Simulation summary

Calculations on K2MgI4 (I4/mmm, #139) with PBE yield a B_0 of 13 GPa.